Simulation summary

* ordered AlSe0.75S0.25 (space group P3m1): GW (G₀W₀@PBE) computed band gap Eg 2.1 eV
* In3ScAl2N6 (space group P31m), on the lattice of Ga3ScAl2N6: DFT-PBEsol computed band gap Eg 1.8 eV